harmonic transition-state theory on optB88-vdW//rev-vdW-DF2 gives the reaction Ru(EtCp)2* → Ru(cyclo[C(CHCH3)CHCHCHCH])(EtCp)* + H* on Ru(0001) precovered with 0.6 (EtCp) per nm² (supercell area of 1.59 nm²) (remark: the same calculation in rev-vdW-DF2 missed its lab check on clean surfaces' barriers; may be too fast, as any rise to the separated fragments isn't counted) a lg(k_fwd/s⁻¹) at 200 °C of 7.5, a lg(k_fwd/s⁻¹) at 300 °C of 8.4 and a lg(k_fwd/s⁻¹) at 400 °C of 9.1.